According to DFT-HSE06, a complex of substitutional Sc on the Hf site and substitutional C on the O site in monoclinic hafnium oxide (P21/c) (charge state +1, S = 1, O site with 3 Hf neighbors at 2.08 Å on average, approximate C1 symmetry) (remark: the ground state is unsure) has a total spin population on the C atoms of 1.22 electrons, a total spin population on the Hf atoms of 0.17 electrons, a total spin population on the O atoms of 0.52 electrons and a total spin population on the Sc atoms of 0.10 electrons. According to DFT-HSE06, H interstitial in 3:1:2 (In:Al:Zn) amorphous In-Al-Zn oxide (18 sampled electron trap sites, E_F at the CBM) (remark: a learned potential made the glass; not checked against measurements) has a fraction of sites for which q = +1 is the stable charge state of 100 %. At the LDA on r2SCAN+rVV10 geometries level, a shorted capacitor of wurtzite AlN (0001) between Ru(0001) electrodes (8 cation planes thick, hcp Ru strained to fit the film, abrupt single-domain model, with 2/3 N added for each outermost cation at its top interface, polarized toward the top interface) (remark: not checked against measurements; sensitive to the k-mesh in the reference capacitor) shows a shift in the top-electrode electron injection barrier, referenced to the stoichiometric interface of -0.16 eV. According to HSE06 at r2SCAN's lattice, a complex of a N interstitial and substitutional Si on the Al site in aluminum nitride (charge 0, Cs symmetry, local vibrational mode: the 2nd highest of 2) (remark: may lie within the host's longitudinal optical band) has a harmonic frequency of 917 1/cm. At the LAK on r2SCAN geometries level, an O atom (bonded to 2 Ga and 1 Zn at 1.83 to 2.09 Å) in amorphous In-Ga-Zn-O (In:Ga:Zn = 2:3:1) (melt-quench model no. 7, without defects) (remark: such values missed their lab check; a learned potential made the glass) shows an oxygen-17 quadrupolar coupling C_Q of 4.87 MHz. According to ωB97M-V//ωB97X-D3(BJ), the gas-phase dissociation SiF3(iPr-amd)⁻ → SiF2(iPr-amd) + F⁻ (iPr-amd: N,N'-diisopropylacetamidinato) (remark: not checked against measurements; the ion is at best metastable; a dipole-bound anion wouldn't show in this basis) has a ΔE of dissociation at 0 K of 3.57 eV. At the HSE06 on r2SCAN geometries level, an O atom (bonded to 2 In and 1 Ga; to 2 In and 2 Ga without the defect; 2.87 Å from the defect) at an O vacancy holding one H (charge -1; as H on metal; the missing O was bonded to 4 In; nearest metals In at 2.0 Å, In at 2.1 Å, In at 2.3 Å, In at 2.4 Å and In at 3.8 Å) in amorphous In-Ga oxide (In:Ga = 1:1) (remark: such values missed their lab check; a learned potential made the glass; it may ionize in a larger cell; metals trap two of the electrons, and in HSE06 such forms are almost never as stable as charge +1) shows an oxygen-17 quadrupolar coupling C_Q of 2.88 MHz. At the DFT-PBEsol level, the band of the antisymmetric deformation of CH3 bonded to Si (6 modes per cell) at the reacting site after the step N-H* + SiMe3(NMe2) → N-SiMe3* + HNMe2 on (10-10) face of beta-Si3N4 carrying 4.5 NH2 sites and 4.5 NH sites per nm² (cell covering 1.3 square nanometres) (remark: not checked against measurements; the product may have lower forms; rough, from few k-points) shows a per-cell infrared absorption intensity summed over x and y in the surface plane of 16 km/mol. At the DFT-HSE06 level, substitutional Co on the Ga site in IGZO (P2/m) (Ga and Zn ordered in rows, charge -1, spin 3/2, about Cs symmetry, nucleus: Zn with 4 O at 1.94 to 2.01 Å, 3.31 Å from the atom with the most spin, mean of 2 alike) (remark: the sign means little, as η is near 1) shows a zinc-67 nuclear quadrupole coupling constant (NQCC) of -8.31 MHz and a η_EFG of 0.98. According to DFT-r2SCAN, a Zn atom (bonded to 4 O; 3.11 Å from the defect) at interstitial H (charge -1; as H on metal; nearest metals Zn at 1.7 Å, Zn at 1.9 Å, Zn at 2.5 Å, Zn at 2.8 Å and Zn at 3.1 Å) in amorphous In-Ga-Zn-O (In:Ga:Zn = 2:1:3) (remark: not checked against measurements; a learned potential made the glass; usually not the lowest form at this charge; includes a lasting rearrangement of the glass; without the cell's charged background, about 0.2 eV higher per unit of positive charge; with the core hole its sign may differ) has an initial-state Zn 1s core-level binding energy shift relative to the Zn average in the defect-free film of -0.04 eV and a change in the atom's initial-state Zn 1s binding energy on introducing the defect of 0.04 eV. According to G0W0 from r2SCAN + r2SCAN relaxation energies, substitutional Ce on the Sc site in ScAl7N8 (Cm) (ordered alloy) (remark: less sure for a partly filled d or f shell; the host's gap may be too narrow; a doubtful quasiparticle; not converged with the cell's size; not checked against measurements) has a transition level ε(0/1+) measured from the VBM of 3.20 eV. At the r2SCAN on HSE06 geometries level, a complex of a Ni interstitial defect and a substitutional Zn dopant in silicon (charge -1, spin 1/2, about Cs symmetry, nucleus: Zn with 4 Si at 2.31 to 2.52 Å and 1 Ni at 2.38 Å, part of the defect, 2.38 Å from the atom with the most spin) (remark: the isotropic part lacks core polarization) shows an a_iso(⁶⁷Zn) of -3.39 MHz and a b(⁶⁷Zn) (hyperfine convention A∥ = a + 2b) of 6.86 MHz.